First-principles data

ZnSnSbP (space group Cc) | N12 (remark: doubtful: the gap is so narrow that the bands may be inverted) | CBM effective mass 0.04 m_0
Sc<sub>3</sub>Ga<sub>2</sub>N<sub>5</sub> (space group C2/m) | PET-MAD-S 1.6 (machine-learned potential) | formation energy from the elements -1.4 eV/atom
MnCu<sub>2</sub>SiS<sub>4</sub> (space group Pmn2<sub>1</sub>) | HSE (remark: without LO-TO splitting) | highest Γ-point phonon frequency 528 cm-1
CaPd<sub>2</sub>Zn<sub>2</sub> (space group I4/mmm) | r2SCAN+SOC | volume 19 Å3/atom
Cs<sub>2</sub>RbCl<sub>3</sub> (space group P-3m1) | HSE06+BSE | E<sub>b</sub>^exc of the direct-exciton ground state 1.056 eV | lowest bright exciton energy 5.098 eV | refractive index at 589 nm including excitonic effects 1.700
MgZnPb<sub>2</sub>As<sub>4</sub> (space group I-4) | HSE | volume 28 Å3/atom
Ca<sub>3</sub>MgTe<sub>4</sub> (space group Pm-3m) | r²SCAN | volume 31 Å3/atom
Be2Si2PBi3 (space group C2) | PET-OMat-S (machine-learned potential) | formation energy from the elements 0.2 eV/atom
TaAgNiCu (space group I-4m2) | GGA-PBEsol | lowest ω<sub>opt</sub>(Γ) (< 0 if imaginary) 144.3 cm-1
BeZnI<sub>3</sub>Br (space group P1) | SevenNet-l3i5+D3(BJ) (machine-learned potential) | bulk modulus 10 GPa
ScNiAl<sub>2</sub> (space group Cmcm) | PET-OMAD-S (machine-learned potential) | modulus of rigidity (Hill average) 57.88 GPa | VRH Young's modulus 146.2 GPa | Poisson's ratio (Voigt–Reuss–Hill average) 0.263 | isotropic aggregate V<sub>P</sub> 6.553 km/s | transverse acoustic velocity v<sub>T</sub> in polycrystalline form 3.715 km/s | θ<sub>D</sub> from elastic constants 492.2 K
MoIrAl (space group Imma) | BEEF-vdW | DOS near E<sub>F</sub> (about ±0.2 eV) 0.738 states/eV per atom